First-principles data

RuIr2 [#164], 99Ru Mössbauer effect; r2SCAN; δ_IS (Ru, rel. to Ru metal): -0.09 mm/s; Mössbauer quadrupole coupling of ruthenium: -0.02 mm/s; EFG V_zz (Ru): -0.22 ×10²¹ V/m²; electric field gradient asymmetry η at the ruthenium nucleus: 0.00